Calculated properties

Crystal; Space group; System; Method; Result; measured
GeMg2Se4; I-42m; neutral Se(Ge), 35-atom supercell; TASK; "calculated largest energy gap near the Fermi level 1.481 eV; calculated energy gap between occupied and unoccupied states 1.481 eV"; undoped GeMg2Se4 (orthorhombic, Pnma): band gap = 2.02 eV (single crystal)
Li2CaBr4; C2/m; S substituting for Br (3-fold site), 1 in 20; hybrid DFT (HSE06); "calculated largest energy gap near the Fermi level 3.293 eV; calculated energy gap between occupied and unoccupied states 2.394 eV; cell spin magnetic moment 1 Bohr magnetons; maximum spin magnetic moment on a single atom 0.654 Bohr magnetons"; -
Cu2CdGeTe4; I-42m; Sc substituting for Cd, 1 in 4; hybrid DFT (HSE06); "calculated largest energy gap near the Fermi level 0.252 eV; calculated energy gap between occupied and unoccupied states 0.000 eV"; -
CaGe2O5; P-1; Se substituting for O (site 3 of 5), 5% Se; hybrid DFT (HSE06); "calculated largest energy gap near the Fermi level 3.677 eV; calculated energy gap between occupied and unoccupied states 3.677 eV"; -
InSiTe3; P-31m; Be(Si), 1/6 substitution; DFT (r2SCAN); "calculated largest energy gap near the Fermi level 0.642 eV; calculated energy gap between occupied and unoccupied states 0.000 eV"; -
Tl3TaS3Se; R3m; In substituting for Tl, 1 in 12; DFT (PBEsol); "calculated largest energy gap near the Fermi level 1.899 eV; calculated energy gap between occupied and unoccupied states 1.899 eV"; -
FHMgO; Pnma; -; hybrid DFT (HSE06); "calculated largest energy gap near the Fermi level 6.930 eV; calculated energy gap between occupied and unoccupied states 6.930 eV"; -
Cd2S3Zn; Cm; As(S) (site 5 of 6), 1/18 substitution; vdW-DF-cx; "calculated largest energy gap near the Fermi level 1.040 eV; calculated energy gap between occupied and unoccupied states 0.000 eV"; -
Al5N6Sc; P-4m2; neutral v(Sc), 48-atom supercell; vdW-DF-C09; "calculated largest energy gap near the Fermi level 1.653 eV; calculated energy gap between occupied and unoccupied states 0.000 eV"; -
zinc metasilicate (ZnSiO3); R3m; N(O) (site 1 of 3), 4.76% N substitution; GW (G₀W₀@r2SCAN); "calculated largest energy gap near the Fermi level 3.103 eV; calculated energy gap between occupied and unoccupied states 3.103 eV"; -
Bi4GeTe7; P-3m1; Sb(Bi) (site 2 of 2), 1/12 substitution; DD-RSH-CAM; "calculated largest energy gap near the Fermi level 0.652 eV; calculated energy gap between occupied and unoccupied states 0.652 eV"; undoped Bi4GeTe7 (P-3m1): band gap = 0.21 eV (electrical resistivity)
MgO2Zn; I-42d; +0.75% biaxial strain in the (001) plane; DFT (PBEsol); "calculated largest energy gap near the Fermi level 1.919 eV; calculated energy gap between occupied and unoccupied states 1.919 eV"; Mg0.5Zn0.5O (alloy): band gap = 4.5 eV (film, metastable solid solution)